Simulation summary

monoclinic ZrO2 (P21/c), N on O's site next to interstitial H, charge -1, spin 1/2, on the O site with 3 Zr at a mean 2.09 Å, about C1 symmetry, nucleus: Zr with 7 O at 2.03 to 2.30 Å, 3.97 Å from the atom with the most spin / r2SCAN on HSE06 geometries (remark: hardly checked against measurements for such a metal; this charge is never the stable one; the orbital term is left out, and may be large; the isotropic part lacks core polarization; in a test radical the isotropic part was over 25% off the all-electron value) / anisotropic component (A∥ − A_iso)/2 of the ⁹¹Zr hyperfine tensor 1.01 MHz
HfZrO4 (HZO) (Pc, #7), Ga_Hf, polar orthorhombic phase, Hf and Zr in alternate (001) planes, charge +1, spin 1, about C1 symmetry, nucleus: Zr with 7 O at 2.02 to 2.35 Å, 2.35 Å from the atom with the most spin / PBEsol on HSE06 geometries (remark: a lower, rearranged state exists; the isotropic part lacks core polarization) / anisotropic component (A∥ − A_iso)/2 of the ⁹¹Zr hyperfine tensor 0.13 MHz